{"formula": "In-Ga-Zn oxide (amorphous, 2:1:3 metal atomic ratio)", "case": "In atom (bonded to 5 O; 2.28 Å from the defect) at an O vacancy (charge +2; the missing O was bonded to 3 In and 1 Zn; nearest metals In at 2.3 Å, In at 2.3 Å, In at 2.4 Å, Zn at 2.8 Å and Zn at 3.3 Å)", "xc": "r²SCAN", "remark": "such values missed their lab check, which had only other elements; a learned potential made the glass", "quadrupole coupling C_Q of ¹¹⁵In [MHz]": 293, "field-gradient asymmetry η": 0.47}
{"formula": "zinc-blende aluminum monophosphide", "case": "scandium-for-aluminum substitution", "xc": "HSE", "distance from the Sc atom to its nearest neighbour, P (charge 0) [Å]": 2.48, "displacement of the Sc atom from the lattice site (charge 0) [Å]": 0.08}
{"formula": "the reaction Rh(acac)(CO)2* → Rh(acac)(CO)* + CO* on Rh(211) precovered with 11.2 B per nm²", "case": "1.78 nm² cell, acac: acetylacetonate", "xc": "optB88-vdW//rev-vdW-DF2", "remark": "the same calculation in rev-vdW-DF2 missed its lab check on clean surfaces' barriers; the surface itself rearranges; it binds differently on the clean surface", "energy of the transition state less that on the clean surface, both relative to the gas [eV]": 0.78}
{"formula": "ceria (ceric oxide)", "sg": "No. 225", "case": "erbium-for-cerium substitution", "xc": "HSE", "distance from the Er atom to its nearest neighbour, O (charge +3) [Å]": 2.19, "displacement of the Er atom from the lattice site (charge +3) [Å]": 0.42, "distance from the Er atom to its nearest neighbour, O (charge +2) [Å]": 2.19, "displacement of the Er atom from the lattice site (charge +2) [Å]": 0.37, "distance from the Er atom to its nearest neighbour, O (charge +1) [Å]": 2.24, "displacement of the Er atom from the lattice site (charge +1) [Å]": 0.28}
{"formula": "intermediate of the gas-phase reaction Hf(CH3)2Cp2 + HOSiH2OSiH2OH → Hf(OSiH2OSiH2OH)(CH3)2Cp + CpH", "case": "singlet, whose only reacting bonds are the old H-O and the new H-C; path: direct proton transfer from the second OH; second reactant: a molecular model of a pair of neighbouring silanols; surface modeled: silica", "xc": "ωB97X-D3(BJ)", "Hf-O distance (bond that the reaction forms) [Å]": 2.54, "Hf-O Mayer bond order (bond that the reaction forms)": 0.21, "H-C distance (bond that the reaction forms) [Å]": 1.11, "H-C Mayer bond order (bond that the reaction forms)": 0.90, "H-O distance (bond that the reaction forms) [Å]": 2.93, "H-O Mayer bond order (bond that the reaction forms)": 0.00}
{"formula": "α-cristobalite SiO2(101) at a hydroxyl coverage of 4.9 nm⁻² (one OH per silanol Si)", "case": "reaction Ga-O-H* + AlMe3 → Ga-O-AlMe2* + CH4 (next cycle's ligand exchange; following O-H* + GaMe3 → O-GaMe2* + CH4 and then O-GaMe2* + H2O → O-GaMe(OH)* + CH4 and then O-GaMe(OH)* + H2O → O-Ga(OH)2* + CH4; the grafted Ga is bonded to one O and one OH of the surface), 1.63 nm² cell", "xc": "r2SCAN+rVV10", "remark": "the starting surface has a lower form", "highest occupied level of the slab (after the step, with any gaseous product gone, relative to vacuum) [eV]": -6.53, "lowest unoccupied level of the slab (after the step, with any gaseous product gone, relative to vacuum) [eV]": -1.74, "change in the cell's outward dipole (after the step, with any gaseous product gone, from the surface before the step) [e Å]": -0.29}
{"formula": "F on O's site in amorphous In-Ga-Zn oxide (In:Ga:Zn = 5:1:3)", "case": "at an O site originally bonded to Zn at 1.99 Å, In at 2.08 Å, Zn at 2.12 Å, In at 2.19 Å", "xc": "HSE06 (relaxed in HSE06)", "remark": "a learned potential made the glass; not checked against measurements; one site in one model; one of its charges may have a lower form; may include the glass's own relaxation", "transition level below conduction band (+1/-1) [eV]": -0.82}
{"formula": "AlN (aluminium nitride)", "case": "defect pair of an yttrium-for-aluminum substitution and a zirconium-for-aluminum substitution, charge -1, spin 1, about Cs symmetry, nucleus: Al with 4 N at 1.83 to 1.90 Å, 3.2 Å from the atom with the most spin, mean of 2 alike", "xc": "PBEsol on HSE06 geometries", "remark": "sensitive to the k-mesh; the isotropic part lacks core polarization", "isotropic ²⁷Al hyperfine coupling a [MHz]": 13.8, "axial ²⁷Al hyperfine coupling b (A∥ = a + 2b) [MHz]": 0.79}
{"formula": "bcc Mo Σ9 (114)[1-10] symmetric tilt grain boundary, B diffusion", "xc": "r²SCAN", "remark": "this method missed its lab check", "segregation energy from its most stable site in bulk Mo (negative if bound) [eV]": -3.45}
{"formula": "Si (elemental silicon)", "case": "defect pair of a substitutional aluminum impurity and a substitutional sulfur impurity, net spin 0 μB at charge +1 and 1 μB at charge 0", "xc": "HISS", "remark": "such values missed their lab check", "vertical emission energy if radiative (electron capture at charge +1) [eV]": 0.17, "vertical photoionization energy (electron release from charge 0) [eV]": 0.71, "vertical emission energy if radiative (hole capture at charge 0) [eV]": 0.71, "vertical photoionization energy (hole release from charge +1) [eV]": 1.25}
{"formula": "GeSe2 (amorphous)", "case": "one CO molecule, at one cell's lowest site, centred 3.29 Å from the nearest atom of the undisturbed glass, closest contact C to Se 3.41 Å", "xc": "r2SCAN+rVV10", "remark": "not checked against measurements; a learned potential made the glass", "solution energy (from the free gas, negative if bound) [eV]": -0.25, "zero-point correction to the solution energy [eV]": 0.03}
{"formula": "homogeneous gas reaction Al(CH3)2Cl + GeH2 → Al(GeH2Cl)(CH3)2 (bond insertion)", "xc": "CCSD(T)//ωB97X-D3(BJ)", "remark": "the bond is only partly broken in the product", "reaction enthalpy at 298 K [kJ/mol]": -109.0}
{"formula": "reaction Ni(iPr-dad)2* → Ni(CH3CH(CH3)NCHCHNC(CH3)CH3)(iPr-dad)* + H* on Al/Ni-terminated NiAl(110) precovered with 1.8 CH3CH(CH2)CH3 per nm²", "case": "1.64 nm² cell, iPr-dad: 1,4-diisopropyl-1,4-diazabutadiene", "xc": "harmonic transition-state theory on r2SCAN+rVV10//rev-vdW-DF2", "remark": "the same calculation in rev-vdW-DF2 missed its lab check on clean surfaces' barriers; may be too fast, as any rise to the separated fragments isn't counted", "log10 of the forward rate constant in s⁻¹ (200 °C)": 5.3, "log10 of the forward rate constant in s⁻¹ (300 °C)": 6.6, "log10 of the forward rate constant in s⁻¹ (400 °C)": 7.6}
{"formula": "Ruddlesden-Popper Ca5Hf4O13", "case": "stress-free, space group Cmc21, the ideal Ruddlesden-Popper cell's axes a ≤ b", "xc": "PBEsol on r2SCAN+rVV10 geometries", "remark": "this method missed its lab check", "optical permittivity along a": 4.33, "optical permittivity along b": 4.33, "optical permittivity along c": 4.25}
{"formula": "SiO2 on (110) silicon", "case": "Si atom (bonded to 2 O at 1.60 to 1.61 Å, 1 Cl at 2.03 Å and 1 Si at 2.32 Å; bonded to the added Cl; 1.3 Å into the amorphous SiO2 from the interface) at a Si dangling bond (backed by two O and one Si) with added Cl (charge 0; 1.8 Å into the amorphous SiO2 from the interface) in a stack", "xc": "HSE06 ΔSCF", "remark": "atoms' shifts narrowly missed their lab check; one small model of the interface; the frozen core made Si's shifts 12% too large in test molecules", "core-level Si 2p binding-energy shift (relative to the same atom without the defect) [eV]": 0.64}
{"formula": "reaction Pt(CH3)3(Cp)* → Pt(CH3)2(Cp)* + CH3* on Si-terminated PtSi(011) (axes b < a < c) precovered with 5.7 I per nm²", "case": "1.58 nm² cell", "xc": "harmonic transition-state theory on RPBE//rev-vdW-DF2", "remark": "the surface itself rearranges; may be too fast, as any rise to the separated fragments isn't counted; the reactant is unbound in this method, so this means little", "log10 of the forward rate constant in s⁻¹ (200 °C)": -11.0, "log10 of the forward rate constant in s⁻¹ (300 °C)": -6.9, "log10 of the forward rate constant in s⁻¹ (400 °C)": -4.0}
{"formula": "La substituting for Ti in amorphous TiB2", "case": "mean over sites", "xc": "PBEsol on r2SCAN geometries", "remark": "not checked against measurements; a learned potential made the glass", "substitution energy (against bulk La and bulk Ti) [eV]": 3.48}
{"formula": "pre-reactive complex of the abstraction SiCl(CH3)3 + O → SiCl(CH2)(CH3)2 + OH in the gas phase", "case": "triplet", "xc": "ωB97M-V//ωB97X-D3(BJ)", "remark": "not checked against measurements", "enthalpy at 298 K relative to the separated reactants [kJ/mol]": -6.6}
{"formula": "amorphous InGaZnO4 of low density (4.75 g/cm³)", "case": "O atom (neighbours Ga at 1.94 Å (which has 4 O), Zn at 2.00 Å (4 O), In at 2.17 Å (5 O), In at 2.25 Å (5 O); 1.8 Å from the defect) at an O vacancy (charge +2; the missing O was bonded to 2 In and 1 Ga; nearest metals Ga at 1.7 Å, In at 2.5 Å, In at 2.7 Å, Zn at 3.1 Å and In at 3.4 Å)", "xc": "r2SCAN with half a core hole", "remark": "such values missed their lab check; a learned potential made the glass", "shift of the onset of the O K-edge absorption (relative to the same atom without the defect) [eV]": 0.51, "shift of the centroid of the O K-edge absorption (relative to the same atom without the defect) [eV]": 0.32}
{"formula": "product complex (PC) for the silylation IrCl3(g) + SiHCl3(g) → Ir(SiCl3)Cl2(g) + HCl(g)", "case": "triplet", "xc": "ωB97X-D3(BJ)", "H-Cl distance (bond that the reaction forms) [Å]": 1.30, "H-Cl Mayer bond order (bond that the reaction forms)": 0.91}
{"formula": "1st intermediate of Ga-N cleavage by aq. HF2⁻ (Ga(OH)F(H2O)-NHGa(OH)2(H2O), cluster model for GaN)", "case": "3 further explicit waters, etchant at 1 mol/L, a path on which the metal first binds the new group; at this point: with the bond whole and a new group other than water on the metal", "xc": "ωB97M-V/SMD//B3LYP-D4", "Ga-N Wiberg bond order (bond to the leaving group)": 0.48, "intrinsic atomic orbital charge on the central Ga [e]": 1.33, "intrinsic atomic orbital charge on the leaving N [e]": -0.95}
{"formula": "polar orthorhombic (Pca21) HfO2 with Y on 12.5% of the cation sites and compensating vacancies on 3.12% of the O sites", "case": "(001) film at +2% biaxial strain, one quasi-random Hf28Y4O62 cell, uniform polarization reversal with oxygen crossing the cation planes, through Pbcm", "xc": "LDA", "remark": "the same calculation in r2SCAN+rVV10 missed its lab check; real films switch at far lower fields", "intrinsic coercive field from the path's steepest slope (forward) [MV/cm]": 18.5, "intrinsic coercive field from the path's steepest slope (backward) [MV/cm]": 28.0}
{"formula": "reaction Al(C2H5)(Cp)* → Al(Cp)* + C2H5* on Al/Cu-terminated θ-CuAl2(101)", "xc": "harmonic transition-state theory on optB88-vdW//rev-vdW-DF2", "remark": "the same calculation in rev-vdW-DF2 missed its lab check on barriers", "log10 of the forward rate constant in s⁻¹ (200 °C)": 6.2, "log10 of the forward rate constant in s⁻¹ (300 °C)": 7.3, "log10 of the forward rate constant in s⁻¹ (400 °C)": 8.0, "log10 of the backward rate constant in s⁻¹ (300 °C, per site at unit coverages)": 6.2}
{"formula": "polar orthorhombic (Pca21) Hf0.5Zr0.5O2 with Sc on 12.5% of the cation sites and compensating vacancies on 3.12% of the O sites", "case": "(111) film at +2% biaxial strain, one quasi-random Hf14Zr14Sc4O62 cell, uniform polarization reversal through the tetragonal structure", "xc": "r²SCAN", "remark": "the same calculation in r2SCAN+rVV10 missed its lab check; the polar phase is strongly distorted; real films switch at far lower fields", "intrinsic coercive field from the path's steepest slope (forward) [MV/cm]": 3.9, "intrinsic coercive field from the path's steepest slope (backward) [MV/cm]": 3.4}